Computed values

DFT (PBEsol) gives CdZn4Te4S (I-4, No. 82) an average volume per atom of 27.0 Å³ per atom.